Pt$_{2}$Ni$_{3}$Th (R3m) / r2SCAN meta-GGA / net spin moment 0.24 μB/atom
NbAg$_{2}$KS$_{4}$ (Ama2) / HSEsol / net spin moment 0.00 μB/atom
Cd(OH)$_{2}$·4H$_{2}$O (C2) / r2SCAN+rVV10 / net spin moment 0.00 μB/atom
TaCrF$_{7}$ (Imma) / r2SCAN+rVV10 / net spin moment 0.00 μB/atom
PtBi4 (P4/nbm) / r2SCAN+rVV10 / net spin moment 0.00 μB/atom
CaAu6Bi2 (P3m1) / r2SCAN meta-GGA / net spin moment 0.00 μB/atom
Li3Ti4O9 (Amm2) / r2SCAN meta-GGA / net spin moment 0.00 μB/atom
Au$_{3}$Cs$_{3}$As$_{2}$ (R$\bar{3}$m) / r2SCAN+rVV10 / net spin moment 0.00 μB/atom
Tc$_{2}$Ru$_{2}$Ca$_{3}$O$_{12}$ (P1) / r2SCAN meta-GGA / net spin moment 0.00 μB/atom
RbK4NaO3 (P4/nmm) / r2SCAN meta-GGA / net spin moment 0.00 μB/atom
SnNi$_{9}$ (P$\bar{3}$m1) / r2SCAN meta-GGA (remark: the magnetic order is undecided) / net spin moment 0.00 μB/atom
Cd$_{3}$Ru$_{4}$Mg$_{12}$Sm$_{5}$ (Cmmm) / r2SCAN meta-GGA (remark: 4f moments left out) / net spin moment 0.00 μB/atom
TlCoCl3 (Pnma) / HSE06 hybrid DFT / net spin moment 0.60 μB/atom
CdNa$_{2}$Se$_{2}$ (P$\bar{4}$m2) / r2SCAN+rVV10 / net spin moment 0.00 μB/atom
BiGd$_{2}$ (P4/nmm) / r2SCAN meta-GGA / net spin moment 0.01 μB/atom
SnGaCsTe$_{4}$ (P2) / r2SCAN+rVV10 / net spin moment 0.00 μB/atom
AlFe$_{4}$Sc$_{3}$Ge (I2$_{1}$2$_{1}$2$_{1}$) / r2SCAN meta-GGA / net spin moment 0.78 μB/atom
Na9(N3)I8 (Immm) / GGA-PBE / net spin moment 0.00 μB/atom
LaNi2Zn2 (I4/mmm) / r2SCAN meta-GGA / net spin moment 0.00 μB/atom
VCuNaF$_{6}$ (P4$_{2}$nm) / r2SCAN meta-GGA / net spin moment 0.00 μB/atom
Ba2Sr2Zr5O14 (Cmmm) / r2SCAN meta-GGA / net spin moment 0.00 μB/atom
CrPdCl$_{6}$ (C2) / r2SCAN+U+rVV10 (remark: the magnetic order is undecided) / net spin moment 0.25 μB/atom
PtPdSi (I$\bar{4}$m2) / GGA-PBE / net spin moment 0.00 μB/atom
Nb$_{5}$B$_{2}$P (I4/mcm) / GGA-PBEsol / net spin moment 0.00 μB/atom
LaOs2 (P63/mmc) / r2SCAN meta-GGA / net spin moment 0.00 μB/atom
WMnLiCl$_{6}$ (P312) / r2SCAN+U (remark: the magnetic order is undecided) / net spin moment 0.22 μB/atom
silver(I) phosphate (P$\bar{4}$3n) / r2SCAN meta-GGA / net spin moment 0.00 μB/atom
SnRhK (P2$_{1}$3) / r2SCAN meta-GGA / net spin moment 0.00 μB/atom
RaRb$_{4}$As$_{2}$ (I2$_{1}$2$_{1}$2$_{1}$) / r2SCAN+rVV10 / net spin moment 0.00 μB/atom
Cs2ZnMnO4 (Pc) / r2SCAN+U / net spin moment 0.38 μB/atom
Cs$_{8}$Te$_{3}$ (Pm$\bar{3}$m) / GGA-PBE / net spin moment 0.00 μB/atom
CrFeCs$_{6}$S$_{6}$ (Cm) / r2SCAN meta-GGA (remark: the magnetic order is undecided) / net spin moment 0.00 μB/atom